Within rev-vdW-DF2, *C2H4 + *O → *CH2CH + *OH on Ru(0001) (remark: this method missed its lab check) is found to have an activation barrier from reactants adsorbed at infinite separation of 1.44 eV.

Al(C2H5)3F(ads) + TiF3(ads) → Al(C2H5)2F(ads) + Ti(C2H5)F3(ads) on Al-terminated γ-TiAl(110) was studied in RPBE//rev-vdW-DF2 (remark: may include the slab's own magnetism; a lower minimum lies just before the saddle), where its activation barrier from reactants adsorbed at infinite separation equals 0.83 eV.

the reaction TiBr4* + AlI2* → AlBrI2* + TiBr3* on Al-terminated Al3Ti(110) was studied in rev-vdW-DF2 (remark: this method missed its lab check; the program warned about an electronic state; further bonds break past the saddle), where its activation barrier from reactants adsorbed at infinite separation equals 0.30 eV.

Within RPBE//rev-vdW-DF2, the reaction CH2C* + O* → CHC* + OH* on Cu(111) is found to have an activation barrier from reactants adsorbed at infinite separation of 0.83 eV.

the reaction Co(Me-amd)* + O* → Co(CH3NC(CH3)NCH2)* + OH* on Co(0001) (Me-amd: N,N'-dimethylacetamidinate) was studied in optB88-vdW//rev-vdW-DF2 (remark: the same calculation in rev-vdW-DF2 missed its lab check), where its activation barrier from reactants adsorbed at infinite separation equals 1.38 eV.

the reaction TiF4* + Si* → TiF3* + SiF* on Si-terminated C54-TiSi2(111) precovered with 8.8 Si per nm² (simulation cell of 1.36 nm² in the surface plane) was studied in rev-vdW-DF2 (remark: this method missed its lab check on clean surfaces' barriers; the barrier may be too low, as DFT didn't follow the whole path; DFT didn't follow the whole path), where its activation barrier from reactants adsorbed at infinite separation equals 0.28 eV and its reverse activation energy relative to the separately adsorbed products equals 0.43 eV.

the reaction N(CH3)2* + NH3* → HN(CH3)2* + NH2* on Mo/N-terminated β-Mo2N(001) was studied in r2SCAN+rVV10//rev-vdW-DF2 (remark: the same calculation in rev-vdW-DF2 missed its lab check; the program warned about an electronic state), where its activation barrier from reactants adsorbed at infinite separation equals 0.11 eV.

the surface reaction TaBr5(ads) + SiI3(ads) → TaBr4(ads) + SiBrI3(ads) on Si-terminated TaSi2(10-12) was studied in rev-vdW-DF2 (remark: this method missed its lab check; the barrier may be far too high, as the path may not begin at the reactant's lowest pose; only an estimate, as no saddle converged), where its activation barrier from reactants adsorbed at infinite separation equals 1.12 eV.

Within rev-vdW-DF2, the reaction Al(N(CH3)2)2* + CuCl* → Al(N(CH3)2)2Cl* + Cu* on Al-terminated θ-CuAl2(001) (remark: this method missed its lab check; the barrier may be too low, as DFT didn't follow the whole path) is found to have an activation barrier from reactants adsorbed at infinite separation of 0.61 eV.

the reaction Ru(Cp)* + H* → Ru* + CpH* on Ru/Si-terminated CsCl-type RuSi(110) was studied in RPBE//rev-vdW-DF2 (remark: the saddle is only one stage's, and another may be higher; DFT didn't follow the whole path), where its activation barrier from reactants adsorbed at infinite separation equals 3.05 eV.

the reaction Ir(acac)(CO)2* + H* → Ir(CO)2* + Hacac* on Ir(111) (Hacac: acetylacetone (enol), acac: acetylacetonate) was studied in rev-vdW-DF2 (remark: this method missed its lab check; the saddle is only one stage's, and another may be higher; DFT didn't follow the whole path; the saddle is mainly another motion than the bond's breaking), where its activation barrier from reactants adsorbed at infinite separation equals 1.66 eV.

*CH3CH2C(O)CHCHCHCH + *O → *CH3CHC(O)CHCHCHCH + *OH on Ni(111) was studied in r2SCAN+rVV10//rev-vdW-DF2 (remark: the same calculation in rev-vdW-DF2 missed its lab check; the barrier may be too low, as DFT didn't follow the whole path), where its activation barrier from reactants adsorbed at infinite separation equals 0.67 eV.